Calculated properties

Ti2V2GeSi (P4mm), neutral Ti vacancy (next to 1 Ge and 4 Si), 24-atom cell, from the pure elements
functional: LDA
remark: doubtful: it includes the strain energy of another functional's geometry
ΔEf: 4.3 eV

ordered In₀.₇₅Al₀.₂₅As₀.₈₇₅Sb₀.₁₂₅ (P3m1), Ge_As defect (site 4 of 7), 14.3% Ge substitution
functional: SCAN
remark: doubtful
total magnetization of the cell: 0.311 Bohr magnetons
largest on-site spin moment: 0.079 Bohr magnetons